ωB97M-V/SMD//B3LYP-D4 predicts that aqueous-phase Hf–O bond scission via O-attack of NH₂OH on the HfO₂ model cluster Hf(OH)₃-OHf(OH)₃ (3 additional explicit water molecules, 1 M etchant, pathway in which the metal first binds the incoming group) (remark: this method missed its lab check; includes the metal's uptake of water; the metal may hold too few waters; forms with a further bridge, which can be much lower, were left out) has a Gibbs energy of the product complex relative to the separated reactants (25 °C) of -69.1 kJ/mol.